{"compound": "clean β-Si3N4(0001) surface", "system": "band of the C-H stretch of CH3 bonded to Si (the higher in wavenumber of 2 such; one mode per cell) at the reacting site after the step SiMe3(NMe2) → SiMe3* + NMe2*, 1.5 nm² cell", "method": "rev-vdW-DF2", "remark": "not checked against measurements; the product may have lower forms", "infrared intensity I_⊥ (per cell, field perpendicular to the surface plane) [km/mol]": 0.0}
{"compound": "hydroxylated α-Al2O3(0001) (15.3 bridging OH/nm²)", "system": "band of the Mo-F stretch of F bonded to Mo (one mode per cell) at the reacting site after the step O-H* + (O)2MoF4* → (O)3MoF3* + HF (earlier: MoF6 binds at O-H and loses F as HF, then the grafted group loses F as HF to another O-H), 1.4 nm² cell", "method": "rev-vdW-DF2", "remark": "not checked against measurements; the product may have lower forms; less sure, as it couples to atoms that were held", "infrared intensity I_⊥ (per cell, field perpendicular to the surface plane) [km/mol]": 90}
{"compound": "clean Ir(111) surface", "system": "band of the symmetric Ir-N stretch of NH2 bonded to two Ir (2 modes per cell) at the reacting site after the step N2H4 → NH2* + NH2* (N2H4 dissociates at its N-N bond), 1.0 nm² cell", "method": "rev-vdW-DF2", "remark": "not checked against measurements; the product may have lower forms", "infrared intensity I_⊥ (per cell, field perpendicular to the surface plane) [km/mol]": 0.1}
{"compound": "bare GaN(10-10)", "system": "band of the antisymmetric C-H stretch of CH3 bonded to Si (the highest in wavenumber of 3 such; 2 modes per cell) at the reacting site after the step SiMe3(NMe2) → SiMe3* + NMe2*, 1.0 nm² cell", "method": "rev-vdW-DF2", "remark": "not checked against measurements; the product may have lower forms", "infrared intensity I_⊥ (per cell, field perpendicular to the surface plane) [km/mol]": 0.0}
{"compound": "hydroxylated (101) face of α-cristobalite SiO2 with 4.9 OH nm⁻² present as single silanols", "system": "band of the C-C stretch of CH bonded to two C and Ru (mixed with the bend of CH bonded to two C and Ru; the higher in wavenumber of 2 such; 2 modes per cell) at the reacting site before the step O-Ru(C5H5)* + HCOOH → O-Ru(O2CH)* + CpH (earlier: RuCp2 binds at O-H and loses Cp as CpH), 1.6 nm² cell", "method": "PBEsol", "remark": "not checked against measurements; rough, from few k-points", "infrared intensity per cell, sum of the two in-plane polarizations [km/mol]": 2.1}
{"compound": "otherwise pristine 2×1-reconstructed silicon (001) surface", "system": "band of the bend of SiH bonded to three Si (2 modes per cell) at the reacting site before the step Br* + H* → HBr(g) (at the two atoms of one dimer (Si-Br and Si-H)), 2.4 nm² cell", "method": "PBEsol", "remark": "not checked against measurements; rough, from few k-points", "infrared intensity per cell, sum of the two in-plane polarizations [km/mol]": 790}
{"compound": "InGaZnO4 (amorphous, surface OH: 6.9 nm⁻²)", "system": "band of the bend of OH bonded to Ga and In (the higher in wavenumber of 2 such; one mode per cell) at the reacting site before the step O-H* + O-HfCl3* → (O)2HfCl2* + HCl (earlier: HfCl4 binds at O-H and loses Cl as HCl), 1.2 nm² cell", "method": "PBEsol", "remark": "not checked against measurements; one small patch, and a learned potential made the glass; rough, from few k-points", "infrared intensity per cell, sum of the two in-plane polarizations [km/mol]": 210}
{"compound": "clean Si0.5Ge0.5(001)-2×1", "system": "band of the Si-C stretch of CH3 bonded to Si (mixed with the wag of SiH2 bonded to C and Si; one mode per cell) at the reacting site after the step SiH3CH3(g) → SiH2CH3* + H* (at the two atoms of one dimer (bare Si and bare Si)), 2.5 nm² cell", "method": "r2SCAN+rVV10", "remark": "not checked against measurements; the product may have lower forms", "infrared intensity I_⊥ (per cell, field perpendicular to the surface plane) [km/mol]": 17}
{"compound": "bare m-HfO2(-111)", "system": "band of the antisymmetric C-H stretch of CH3 bonded to Si (3 modes per cell) at the reacting site after the step SiMe2(NMe2)2 → SiMe2(NMe2)* + NMe2*, 1.3 nm² cell", "method": "r2SCAN+rVV10", "remark": "not checked against measurements; the product may have lower forms", "infrared intensity I_⊥ (per cell, field perpendicular to the surface plane) [km/mol]": 9.0}
{"compound": "clean Ru(0001) surface", "system": "band of the skeletal bend at N bonded to two C and two Ru (mixed with the skeletal bend at Ru bonded to N and 9 Ru; the 3rd highest in wavenumber of 3 such; one mode per cell) at the reacting site before the step NMe2* → NMe* + CH3* (earlier: NMe2 is adsorbed alone), 1.0 nm² cell", "method": "PBEsol", "remark": "not checked against measurements", "infrared intensity I_⊥ (per cell, field perpendicular to the surface plane) [km/mol]": 0.2}
{"compound": "clean W(110) surface", "system": "band of the antisymmetric Si-C stretch of CH3 bonded to Si and W (one mode per cell) at the reacting site after the step SiMe3(NMe2) → SiMe3* + NMe2*, 1.1 nm² cell", "method": "PBEsol", "remark": "not checked against measurements; the product may have lower forms", "infrared intensity I_⊥ (per cell, field perpendicular to the surface plane) [km/mol]": 0.1}
{"compound": "bare Mo(110)", "system": "band of the antisymmetric deformation of CH3 bonded to C (4 modes per cell) at the reacting site after the step AlMe2(OiPr) → AlMe(OiPr)* + Me*, 1.1 nm² cell", "method": "r2SCAN+rVV10", "remark": "not checked against measurements; the product may have lower forms", "infrared intensity I_⊥ (per cell, field perpendicular to the surface plane) [km/mol]": 5.9}
{"compound": "Ge(100)-(2×1) with 0.5 ML SH and 0.5 ML H (one of each on every dimer, SH all on one side of the row)", "system": "band of the Si-S stretch of S bonded to Ge and Si (one mode per cell) at the reacting site after the step S-H* + SiMe3(NMe2) → S-SiMe3* + HNMe2, 1.3 nm² cell", "method": "r2SCAN+rVV10", "remark": "not checked against measurements; the product may have lower forms", "infrared intensity I_⊥ (per cell, field perpendicular to the surface plane) [km/mol]": 25}
{"compound": "zinc-blende ZnS(110), with one H2S for each top Zn, a third of them split into SH and H", "system": "band of the wag of SH2 bonded to Zn (mixed with the rock of SH2 bonded to Zn; the higher in wavenumber of 2 such; one mode per cell) at the reacting site before the step S-H* + SiMe3(NMe2) → S-SiMe3* + HNMe2, 1.2 nm² cell", "method": "r2SCAN+rVV10", "remark": "not checked against measurements", "infrared intensity I_⊥ (per cell, field perpendicular to the surface plane) [km/mol]": 0.0}
{"compound": "clean Rh(111) surface", "system": "band of the antisymmetric deformation of CH3 bonded to N (the higher in wavenumber of 2 such; 2 modes per cell) at the reacting site before the step NMe2* + H* → HNMe2 (earlier: HNMe2 dissociates at a bond to H), 1.0 nm² cell", "method": "rev-vdW-DF2", "remark": "not checked against measurements", "infrared intensity I_⊥ (per cell, field perpendicular to the surface plane) [km/mol]": 3.1}